Compound; Symmetry; System; Functional; Remark; Result
3C-SiC; F-43m; Mn on Si's site, net spin 2 μB at charge +1 and 3 μB at charge 0; r2SCAN + one-dimensional multiphonon theory with HSE06 coupling; "the carrier changes its orbital on the way; other routes probably dominate; such values missed their lab check badly, and real capture can be far faster"; direct multiphonon hole capture cross-section at 300 K, charge state 0 2.8e-18 cm²
monoclinic zirconium dioxide; -; carbon interstitial, net spin 0 μB at charge +4 and 1 μB at charge +3, in a metastable form at charge +4; r2SCAN + one-dimensional multiphonon theory with HSE06 coupling; "one charge is never the lowest (negative U); the host also self-traps holes; the repulsion is overstated; depends on where the coupling is taken; such values missed their lab check badly, and real capture can be far faster"; direct multiphonon hole capture cross-section at 300 K, charge state +3 1.1e-20 cm²
bixbyite indium(III) oxide; Ia-3; carbon-on-oxygen substitution next to the hydrogen interstitial, net spin 1 μB at charge +2 and 0 μB at charge +1; r2SCAN + one-dimensional multiphonon theory with HSE06 coupling; "it has rearranged away from the named sites; one charge is never the lowest (negative U); other routes probably dominate; such values missed their lab check badly, and real capture can be far faster"; electron trapping cross-section at 300 K, direct multiphonon mechanism, trap charge +2 before capture 1.6e-16 cm²
β-gallium(III) oxide; -; gold-on-gallium substitution, on the Ga site with 6 O neighbours at a mean 2.00 Å, net spin 1 μB at charge -1 and 0 μB at charge -2; HSE06 + one-dimensional multiphonon theory; "it has rearranged away from the named sites; a lower electronic state was found; one vibration describes it poorly; the host also self-traps holes; other routes probably dominate; such values missed their lab check badly, and real capture can be far faster"; "direct multiphonon hole capture cross-section at 300 K, charge state -2 1.2e-24 cm²; direct multiphonon hole capture cross-section at 450 K, charge state -2 1.2e-23 cm²; direct multiphonon hole capture coefficient at 300 K for the defect in charge state -2 7.2e-18 cm³/s"
tetragonal SrTiO3; I4/mcm; Tc on Ti's site, net spin 1 μB at charge +2 and 2 μB at charge +1; HISS + one-dimensional multiphonon theory with HSE06 coupling; "depends on the cell's size; may include a distortion of the host itself; from an extrapolated curve; other routes probably dominate; such values missed their lab check badly, and real capture can be far faster"; electron trapping cross-section at 300 K, direct multiphonon mechanism, trap charge +2 before capture 7.8e-20 cm²
gallium antimonide-I; -; nickel-on-gallium substitution, net spin 2 μB at charge -1 and 1 μB at charge -2; HSE06 + one-dimensional multiphonon theory; "from an extrapolated curve; other routes probably dominate; such values missed their lab check badly, and real capture can be far faster"; "direct multiphonon hole capture cross-section at 300 K, charge state -2 3.1e-20 cm²; direct multiphonon hole capture cross-section at 150 K, charge state -2 3.5e-24 cm²; direct multiphonon hole capture cross-section at 450 K, charge state -2 2.6e-18 cm²; direct multiphonon hole capture coefficient at 300 K for the defect in charge state -2 5.4e-13 cm³/s; apparent activation energy E_σ for hole capture at charge -2, from the cross-section near 300 K 0.31 eV"
HfZrO4; Pc; vacancy of O next to a vacancy of Zr, on the O site with 1 Hf + 2 Zr neighbours at a mean 2.11 Å, net spin 0 μB at charge -2 and 1 μB at charge -3; DD-r2SCAN + one-dimensional multiphonon theory with HSE06 coupling; such values missed their lab check badly, and real capture can be far faster; electron trapping cross-section at 300 K, direct multiphonon mechanism, trap charge -2 before capture 3.8e-18 cm²
hexagonal gallium nitride; -; boron-on-gallium substitution next to an iron-on-gallium substitution, net spin 4 μB at charge +1 and 5 μB at charge 0; r2SCAN + one-dimensional multiphonon theory with HSE06 coupling; "may be a broken-symmetry spin state; other routes probably dominate; such values missed their lab check badly, and real capture can be far faster"; electron trapping cross-section at 300 K, direct multiphonon mechanism, trap charge +1 before capture 1.1e-23 cm²
rutile (titanium dioxide); -; manganese-on-titanium substitution, net spin 3 μB at charge 0 and 4 μB at charge -1; HSE06 + one-dimensional multiphonon theory; "depends on the cell's size; such values missed their lab check badly, and real capture can be far faster"; "electron trapping cross-section at 300 K, direct multiphonon mechanism, trap charge 0 before capture 2.8e-17 cm²; electron trapping cross-section at 150 K, direct multiphonon mechanism, trap charge 0 before capture 2e-17 cm²; electron trapping cross-section at 450 K, direct multiphonon mechanism, trap charge 0 before capture 4e-17 cm²; direct multiphonon electron capture coefficient at 300 K for the defect in charge state 0 3.4e-10 cm³/s; apparent activation energy for thermally activated electron capture, from σ_n(T) near 300 K, capture at charge 0 0.02 eV"
zincite (zinc oxide); -; carbon-on-oxygen substitution, net spin 3 μB at charge +1 and 2 μB at charge 0; r2SCAN + one-dimensional multiphonon theory with HSE06 coupling; "one charge is never the lowest (negative U); such values missed their lab check badly, and real capture can be far faster"; direct multiphonon hole capture cross-section at 300 K, charge state 0 1.1e-14 cm²
rutile tin dioxide; -; gallium-on-tin substitution, net spin 1 μB at charge 0 and 0 μB at charge -1; HISS + one-dimensional multiphonon theory with HSE06 coupling; "other routes probably dominate; such values missed their lab check badly, and real capture can be far faster"; electron trapping cross-section at 300 K, direct multiphonon mechanism, trap charge 0 before capture 8.7e-23 cm²
corundum (aluminum oxide); -; tungsten interstitial, net spin 1 μB at charge -1 and 0 μB at charge -2; HISS + one-dimensional multiphonon theory with HSE06 coupling; "one charge is never the lowest (negative U); such values missed their lab check badly, and real capture can be far faster"; electron trapping cross-section at 300 K, direct multiphonon mechanism, trap charge -1 before capture 1.1e-18 cm²
zinc blende gallium arsenide; -; iridium-on-gallium substitution, net spin 2 μB at charge 0 and 3 μB at charge -1; DD-r2SCAN + one-dimensional multiphonon theory with HSE06 coupling; "the spin is unsure; the carrier changes its orbital on the way; other routes probably dominate; such values missed their lab check badly, and real capture can be far faster"; electron trapping cross-section at 300 K, direct multiphonon mechanism, trap charge 0 before capture 3.6e-19 cm²
diamond cubic silicon; -; substitutional nitrogen next to substitutional sulfur, net spin 0 μB at charge +1 and 1 μB at charge 0; r2SCAN + one-dimensional multiphonon theory with HSE06 coupling; "depends on the cell's size; other routes probably dominate; such values missed their lab check badly, and real capture can be far faster"; electron trapping cross-section at 300 K, direct multiphonon mechanism, trap charge +1 before capture 2.1e-14 cm²
tetragonal hafnium silicate (HfSiO₄); I4₁/amd; bismuth-on-hafnium substitution, net spin 1 μB at charge 0 and 0 μB at charge -1; HSE06 + one-dimensional multiphonon theory; "other routes probably dominate; such values missed their lab check badly, and real capture can be far faster"; "direct multiphonon hole capture cross-section at 300 K, charge state -1 6.4e-21 cm²; direct multiphonon hole capture cross-section at 150 K, charge state -1 6.4e-21 cm²; direct multiphonon hole capture cross-section at 450 K, charge state -1 1.1e-20 cm²; direct multiphonon hole capture coefficient at 300 K for the defect in charge state -1 3.9e-14 cm³/s; apparent activation energy E_σ for hole capture at charge -1, from the cross-section near 300 K 0.02 eV"
wurtzite aluminum nitride; P6₃mc; sulfur-on-nitrogen substitution next to an aluminum vacancy, net spin 1 μB at charge -1 and 0 μB at charge -2; r2SCAN + one-dimensional multiphonon theory with HSE06 coupling; "from an extrapolated curve; other routes probably dominate; such values missed their lab check badly, and real capture can be far faster"; direct multiphonon hole capture cross-section at 300 K, charge state -2 3.4e-20 cm²
monoclinic hafnia; P2₁/c; niobium-on-hafnium substitution next to a silicon-on-hafnium substitution, net spin 1 μB at charge 0 and 2 μB at charge -1, in a metastable form at charge 0; HSE06 + one-dimensional multiphonon theory; such values missed their lab check badly, and real capture can be far faster; "electron trapping cross-section at 300 K, direct multiphonon mechanism, trap charge 0 before capture 4.7e-16 cm²; electron trapping cross-section at 150 K, direct multiphonon mechanism, trap charge 0 before capture 5.2e-16 cm²; electron trapping cross-section at 450 K, direct multiphonon mechanism, trap charge 0 before capture 5.1e-16 cm²; direct multiphonon electron capture coefficient at 300 K for the defect in charge state 0 4.4e-09 cm³/s; apparent activation energy for thermally activated electron capture, from σ_n(T) near 300 K, capture at charge 0 0.00 eV"
diamond-cubic Ge; Fd-3m; Pd on Ge's site, net spin 1 μB at charge +1 and 0 μB at charge 0; DD-r2SCAN + one-dimensional multiphonon theory with HSE06 coupling; "the spin is unsure; such values missed their lab check badly, and real capture can be far faster"; direct multiphonon hole capture cross-section at 300 K, charge state 0 1.1e-13 cm²
zinc blende aluminum arsenide; F-43m; germanium-on-aluminum substitution, net spin 0 μB at charge +1 and 1 μB at charge 0; r2SCAN + one-dimensional multiphonon theory with HSE06 coupling; "from an extrapolated curve; other routes probably dominate; such values missed their lab check badly, and real capture can be far faster"; electron trapping cross-section at 300 K, direct multiphonon mechanism, trap charge +1 before capture 6e-19 cm²
beta-silicon nitride; P6₃/m; oxygen-on-nitrogen substitution next to the hydrogen interstitial, on the N site with 3 Si neighbours at a mean 1.74 Å, net spin 1 μB at charge -1 and 0 μB at charge -2, in a metastable form at charge -1; HISS + one-dimensional multiphonon theory with HSE06 coupling; "one charge is never the lowest (negative U); it has rearranged away from the named sites; the pair isn't bound at some charges; one vibration describes it poorly; such values missed their lab check badly, and real capture can be far faster"; electron trapping cross-section at 300 K, direct multiphonon mechanism, trap charge -1 before capture 2.1e-16 cm²
cubic Y2O3; Ia-3; vacancy of Y, on the Y site with 6 O neighbours at a mean 2.28 Å, net spin 1 μB at charge 0 and 0 μB at charge -1; HSE06 + one-dimensional multiphonon theory; "one charge is never the lowest (negative U); the host also self-traps holes; from an extrapolated curve; near or past the s-wave limit, so it only shows fast capture; such values missed their lab check badly, and real capture can be far faster"; "direct multiphonon hole capture cross-section at 300 K, charge state -1 1.1e-14 cm²; direct multiphonon hole capture cross-section at 150 K, charge state -1 1.4e-14 cm²; direct multiphonon hole capture cross-section at 450 K, charge state -1 1.1e-14 cm²; direct multiphonon hole capture coefficient at 300 K for the defect in charge state -1 7.7e-08 cm³/s; apparent activation energy E_σ for hole capture at charge -1, from the cross-section near 300 K 0.00 eV"
InGaZnO4; P2/m; Hf on In's site next to a vacancy of Ga, with its cations ordered, on the In site with 6 O neighbours at a mean 2.19 Å, net spin 0 μB at charge +2 and 1 μB at charge +1, in a metastable form at charge +2 and +1; r2SCAN + one-dimensional multiphonon theory with HSE06 coupling; "the same atoms are lower as another defect; the spin is unsure; may be a broken-symmetry spin state; other routes probably dominate; depends on where the coupling is taken; such values missed their lab check badly, and real capture can be far faster"; electron trapping cross-section at 300 K, direct multiphonon mechanism, trap charge +2 before capture 7.1e-22 cm²
zinc-blende InP; F-43m; P on In's site, net spin 0 μB at charge +2 and 1 μB at charge +1; HSE06 + one-dimensional multiphonon theory; such values missed their lab check badly, and real capture can be far faster; "direct multiphonon hole capture cross-section at 300 K, charge state +1 1.9e-17 cm²; direct multiphonon hole capture cross-section at 150 K, charge state +1 9.7e-19 cm²; direct multiphonon hole capture cross-section at 450 K, charge state +1 6.3e-17 cm²; direct multiphonon hole capture coefficient at 300 K for the defect in charge state +1 2.7e-10 cm³/s; apparent activation energy E_σ for hole capture at charge +1, from the cross-section near 300 K 0.09 eV"
rutile germania; P4₂/mnm; aluminum-on-germanium substitution, net spin 1 μB at charge 0 and 0 μB at charge -1; HISS + one-dimensional multiphonon theory with HSE06 coupling; "from an extrapolated curve; near or past the s-wave limit, so it only shows fast capture; such values missed their lab check badly, and real capture can be far faster"; direct multiphonon hole capture cross-section at 300 K, charge state -1 4.7e-13 cm²